First-principles data

With HSE06 hybrid DFT, we obtain for Co replacing Ni in B1 La1 Ni1 Rh2 in P2/m, no. 10 (1/6 substitution) a density of states N(E) averaged over approximately E_F ± 0.4 eV of 0.107 states/eV per atom.
With DFT (PBEsol), we obtain for Hg substituting for Zn in Zr2Cu2Zn in P4/mbm (1 in 6) a density of states N(E) averaged over approximately E_F ± 0.4 eV of 0.898 states/eV per atom.
With DFT-LDA, we obtain for Ge substituting for In in Au8Ag3In2 in Cmmm (1 in 4) a density of states N(E) averaged over approximately E_F ± 0.4 eV of 0.308 states/eV per atom.
Calculations on Ge1 N4 O2 Sn1 Ti8 in Imm2, no. 44 with r2SCAN meta-GGA yield a density of states N(E) averaged over approximately E_F ± 0.4 eV of 0.501 states/eV per atom and a ΔH_mix relative to Ti₄SnN₂O (P6̄m2) and Ti₄GeN₂O (P6̄m2) of 4.271 meV per atom.